Calculated properties

Compound	Symmetry	System	Functional	Electron affinity χ [eV]
monoclinic BaSeS(010) surface	#9	slab thickness = 9.9 Å	HSE06@PBE	2.75